First-principles data

crystal & space group & functional & formation energy [eV per atom] \\
\hline
Sn2Ge9Si & P3m1 & hybrid DFT (HSE06) & 0.06 \\
TiV$_2$Mn$_3$ & P4/mmm, No. 123 & PET-OMat-S (machine-learned potential) & -0.32 \\